C2 N1 Zr4 in Cmmm
functional: vdW-DF-C09
DOS within ~0.4 eV of EF: 0.337 states/eV per atom

Pt4 Si3 Ti1 in Cmm2
functional: LDA
remark: doubtful: the cells may differ in a second way, such as a distortion that only some of them made, so their differences needn't come from the stated change
DOS within ~0.4 eV of EF: 0.468 states/eV per atom

Mn1 Ti4 Zr1 in C2/m, tantalum substitutional on zirconium, 16.7% Ta doping
functional: HSE06
DOS within ~0.4 eV of EF: 0.555 states/eV per atom

Ni2 Si2 Ti1 in I4/mmm, neutral missing nickel atom, periodic cell with 25 atoms
functional: r²SCAN
DOS within ~0.4 eV of EF: 0.600 states/eV per atom

Mn1 Sc2 Si2 Ti1 in P-4m2, iron substitutional on manganese, 1-in-4 replacement
functional: r²SCAN
remark: doubtful
DOS within ~0.4 eV of EF: 0.622 states/eV per atom
spin polarization around the Fermi energy: -15.00 %
cell spin magnetic moment: 4.803 Bohr magnetons
maximum atom-resolved spin moment: 3.273 Bohr magnetons

α-elemental iron
functional: PBEsol
DOS within ~0.4 eV of EF: 0.936 states/eV per atom
spin polarization around the Fermi energy: 36.71 %
maximum atom-resolved spin moment: 2.151 Bohr magnetons
experiment: ordered moment = 2.2 μB (bcc, for Fe, 0 K, neutron diffraction)

Cu3 Sn1 in P6₃/mmc
functional: SG4
DOS within ~0.4 eV of EF: 0.259 states/eV per atom

Pt3Ag in P-6m2, Cu substituting for Ag, 1 in 9
functional: HISS
DOS within ~0.4 eV of EF: 0.594 states/eV per atom

S3 Se1 Sn1 Ta1 in P3m1
functional: LDA
DOS within ~0.4 eV of EF: 0.302 states/eV per atom

Sr3Au2Al7 in C2/m, Hg substituting for Al (7-fold site), 1 in 21
functional: r²SCAN
DOS within ~0.4 eV of EF: 0.395 states/eV per atom

Ag2 Co3 Pd1 Sb6 in R-3
functional: r²SCAN+rVV10
DOS within ~0.4 eV of EF: 0.594 states/eV per atom
formation energy referenced to the P-3m1 phases of CoPdSb₂ and CoAgSb₂: 8.325 meV per atom

Au5 Ba2 Sb3 in P-4m2
functional: HSE06
DOS within ~0.4 eV of EF: 0.295 states/eV per atom

Ca1 Fe2 P1 Si1 in I4mm, neutral missing calcium atom, periodic cell with 25 atoms
functional: PBEsol
DOS within ~0.4 eV of EF: 0.828 states/eV per atom
spin polarization around the Fermi energy: -3.24 %
cell spin magnetic moment: 0.555 Bohr magnetons
maximum atom-resolved spin moment: 0.073 Bohr magnetons

K1 Te5 Tl1 in Cm, neutral missing potassium atom, periodic cell with 28 atoms
functional: PBEsol
DOS within ~0.4 eV of EF: 0.397 states/eV per atom

Pt1 Rh1 Ru3 in P3m1
functional: optB88-vdW
DOS within ~0.4 eV of EF: 1.086 states/eV per atom

Al3 As1 B4 N6 in R3m
functional: SOGGA11
DOS within ~0.4 eV of EF: 0.057 states/eV per atom

Cr1 Ga1 Pd14 in P4/mmm, neutral missing palladium atom (site 1 of 5), periodic cell with 32 atoms
functional: PBEsol
DOS within ~0.4 eV of EF: 1.220 states/eV per atom
spin polarization around the Fermi energy: 15.89 %
maximum atom-resolved spin moment: 2.724 Bohr magnetons

Au2 Nb2 V1 in I4/mmm, molybdenum substitutional on vanadium, 1-in-5 replacement
functional: r²SCAN
DOS within ~0.4 eV of EF: 0.658 states/eV per atom

Mo1 Nb4 Si3 in C2/c
functional: HSE03
DOS within ~0.4 eV of EF: 0.495 states/eV per atom

Co1 Fe1 in P-6m2
functional: WC
DOS within ~0.4 eV of EF: 1.820 states/eV per atom

Ag6 Al6 La1 in C2/m, neutral aluminum-on-silver antisite (site 1 of 3), periodic cell with 26 atoms
functional: r²SCAN+SOC
DOS within ~0.4 eV of EF: 0.310 states/eV per atom

phi-AgIn₂, cobalt substitutional on silver, 1-in-8 replacement
functional: r²SCAN+rVV10
remark: doubtful: the k-mesh, or the interpolation on it, may be too coarse
DOS within ~0.4 eV of EF: 0.399 states/eV per atom

Sb3 Zr5 in P6₃/mcm, neutral missing zirconium atom (8-fold site), periodic cell with 32 atoms
functional: r²SCAN
DOS within ~0.4 eV of EF: 0.773 states/eV per atom

NiAs-type AuSn
functional: v2-sregTM
DOS within ~0.4 eV of EF: 0.330 states/eV per atom

Ge1 Sb1 V6 in Pm-3, silicon substitutional on germanium, 1-in-4 replacement
functional: PBEsol
DOS within ~0.4 eV of EF: 1.126 states/eV per atom

kappa-phase Zr₉Mo₄O₃
functional: HSE06
DOS within ~0.4 eV of EF: 0.478 states/eV per atom
VRH shear modulus G: 80.15 GPa
VRH Young's modulus: 208.2 GPa
C11: 272.1 GPa
C12: 114.6 GPa
C13: 116.5 GPa

Hf5 Si3 in P6₃/mcm
functional: PBEsol
DOS within ~0.4 eV of EF: 0.482 states/eV per atom

Sc2Te in I4/mmm
functional: PBEsol
DOS within ~0.4 eV of EF: 0.913 states/eV per atom

As6 Co1 Pd1 in C2/m, neutral oxygen interstitial, periodic cell with 32 atoms
functional: HISS
remark: doubtful
DOS within ~0.4 eV of EF: 0.270 states/eV per atom

Ag6 Al1 Cu5 in Amm2, neutral missing copper atom (next to 7 Ag and 5 Cu), periodic cell with 36 atoms
functional: r²SCAN
DOS within ~0.4 eV of EF: 0.298 states/eV per atom

Ag1 Ga1 La4 in P4/mcc, barium substitutional on lanthanum, 1-in-16 replacement
functional: PBEsol
DOS within ~0.4 eV of EF: 1.232 states/eV per atom

HfRhNi2 in P4/mmm, Mn substituting for Rh, 1 in 8
functional: PBEsol
DOS within ~0.4 eV of EF: 0.741 states/eV per atom
spin polarization around the Fermi energy: -9.87 %
maximum atom-resolved spin moment: 3.220 Bohr magnetons